First-principles data

Compound & Symmetry & Case & Functional & Result \\
\hline
1T-NbSe$_{2}$ & - & - & GFN1-xTB (tight binding) & near-Fermi-level density of states (DOS, window half-width ≈ 0.4 eV) 1.038 states/eV per atom \\
Cu$_{2}$TlInSe$_{4}$ & P222$_{1}$, #17 & 2 + 2 superlattice & PBEsol & formation energy -0.30 eV per atom \\
B2 PdAl & - & - & HSE06 & bulk modulus B$_{0}$ 167 GPa \\
CeSnO$_{4}$ & P4/nmm, #129 & 2 + 2 superlattice & HSE06 & calculated density 7.467 g/cc; average distance from each atom to its closest neighbor 2.252 Å; length of lattice vector a 3.695 Å; c 10.52 Å; average distance between Ce and its 8 nearest neighbours 2.307 Å; average distance between Sn and its 8 nearest neighbours 2.229 Å \\